## Ga4Te3Se (#156), shear strain of +1.5% between the [0001] and [11-20] directions
MACE-MPA-0+D3(BJ) (machine-learned potential) results
remark: without LO-TO splitting
maximum zone-center phonon frequency (no LO-TO splitting): 257 cm⁻¹

## CaCdH2O2F2 (#6)
LC-ωPBE results
calculated Eg: 10.66 eV

## AuBi3O6 (#10)
PBEsol results
mean atomic volume: 15.3 Å³/atom

## ZrTiZn (#107), lattice fixed to that of ZrTiAg
HSE06 results
lowest q = 0 optical phonon frequency ν_opt (minus sign if imaginary): 145.1 cm⁻¹

## Hf2V3Ni (#166), lattice fixed to that of Ta2V3Ni
PBEsol+DMFT results
largest persistent d-electron local moment in the paramagnet: 0.227 Bohr magnetons
highest instantaneous on-site magnetic moment of the d electrons: 1.889 Bohr magnetons
mass enhancement m*/m: 1.226

## SnHf2S2Se4 (#5)
Hartree-Fock results
calculated minimum direct band gap: 7.074 eV

## A15 Mo3Ge (Pm-3n)
PBEsol results
formation energy: -0.20 eV atom⁻¹
experiment: formation enthalpy -21 kJ/mol

## Ba2LuAsO6 (Fm-3m)
MACE-MPA-0 (machine-learned potential) results
mean atomic volume: 13.8 Å³/atom